Q: What does r2SCAN+rVV10 give for C₂₆H₁₈Br₄CuN₄O₂ [P-1]?
A: The shortest N–H bond length is 1.01 angstrom, the shortest H–C bond length is 1.08 angstrom, the shortest N–C bond length is 1.32 angstrom, the shortest C–O bond length is 1.36 angstrom, the shortest C–C bond length is 1.37 angstrom and the shortest C–Br bond length is 1.89 angstrom.

Task: estimate the r2SCAN with spin–orbit coupling result for C₃H₇ClOSn [P2₁/c].
Answer: spin-splitting energy ΔE (VB) 0.00 meV, coefficient α of the SOC-induced valence-band spin splitting 0.00 eV Å, conduction-band spin splitting Δc 0.00 meV and conduction-band spin-splitting coefficient α 0.00 eV Å

Task: estimate the DFT-r2SCAN result for KNaV₂O₆ (potassium sodium vanadium oxide) [C2/c].
Answer: C11 62.2 GPa, C12 29.6 GPa, C13 23.3 GPa, C22 51.7 GPa, C23 16.9 GPa and C33 108 GPa

Task: estimate the DFT-r2SCAN result for the Y-Ir-In-Ga compound YIrIn₄Ga [P4/mmm].
Answer: CIE L* 81, CIE 1976 a* coordinate 0.00, CIELAB yellow-blue coordinate b* 2 and C* value in CIELAB color space 2

Q: What does r2SCAN+rVV10 give for AuSbSe₃Sr [P2₁/m]?
A: The real part of the dielectric constant at a wavelength of 633 nm is 14 and the imaginary part of the dielectric function at 633 nm is 6.4.

Task: estimate the r2SCAN+U result for Ti₁₁O₁₈ (titanium oxide) [P1].
Answer: me* (DOS) 1.9 m_e, Nc at 300 K 6.4e+19 cm^-3, splitting between the lowest CB and the next like-spin CB 0.08 eV, energy of the opposite-spin conduction band minimum above the CBM 0.06 eV, valence-band hole effective mass 13 m_e and density-of-states mass md* for holes 10 m_e

Task: estimate the r2SCAN+rVV10 shifted to the HSE06 gap result for BaHMgSb [P3m1].
Answer: theoretical energy difference ΔE (absorption onset minus band gap) 0.49 eV, threshold energy for direct absorption of 10 per micrometer 2.84 eV, α at 589 nm (direct transitions only) 0.00 per μm and ideal solar cell efficiency for a 0.5 μm thick absorber with direct absorption only 6.3 %

Q: What does DFT-r2SCAN give for the V-Ni-Pt compound V₂NiPt₈ [Immm]?
A: The theoretical SOC-corrected band gap is 0.00 eV.

Q: What does DFT-r2SCAN give for the Sr-Ni-Ir compound Sr₃Ni₄Ir₂ [C2/m]?
A: The density of states at the Fermi energy including spin-orbit interaction is 0.58 per eV per atom.

Q: What does DFT-r2SCAN give for IrPS [P2₁/c]?
A: The cohesive energy including spin-orbit coupling is 5.07 eV per atom.

Q: What does DFT-r2SCAN give for NiCr₁₁S₁₆ (nickel chromium sulfide) [P-1]?
A: The C44 is 48.2 GPa, the C55 is 41.4 GPa, the C66 is 60.5 GPa, the C14 is 0.8 GPa, the C15 is -1.2 GPa and the C16 is -6.2 GPa.

Q: What does DFT-r2SCAN give for Tl₂CrPu₃O₁₂ (thallium chromium plutonium oxide) [C2/m]?
A: The abs(m_spin) on Cr (SOC) is 2.14 μ_B and the net spin moment μS from a spin-orbit calculation is 7.70 μB per formula unit.

Task: estimate the DFT-r2SCAN result for Au2MnSn [P4/mmm] (remark: metallic, and in good metals electrons carry most of the heat).
Answer: ratio of bulk modulus to shear modulus 5.84, longitudinal sound velocity vL 3.15 km/s, transverse sound velocity 1.17 km/s, mean sound velocity vm 1.33 km/s, θD 149 K and minimum lattice thermal conductivity κ_min 0.43 W/(m K)

Q: What does DFT-r2SCAN give for SrCrZr2N4 [Cmcm]?
A: The DOS at the Fermi level is 0.31 per eV per atom.

Q: What does DFT-r2SCAN give for FeIrP (iron iridium phosphide) [F-43m]?
A: The imaginary part of the dielectric constant due to interband transitions at 3 eV is 11 and the imaginary part of the dielectric constant due to interband transitions at 5 eV is 7.3.

Q: What does DFT-r2SCAN give for the Y-Ru-Ga compound Y₃Ru₂Ga₄ [C2/m]?
A: The imaginary part of the dielectric constant due to interband transitions at 3 eV is 10 and the imaginary part of the dielectric constant due to interband transitions at 5 eV is 8.0.